We ran GGA-PBEsol on rhombohedral SnCdSe2 (R3m) (in the PbCdSe2 lattice) and found that its calculated band gap is 0.71 eV.

We ran GGA-PBE on La3InN (Pm-3m) (on the lattice of Gd3InN) and found that its ⟨d_NN⟩ is 2.645 angstrom and its avg. NN distance at the La site (2 neighbors) is 2.443 angstrom.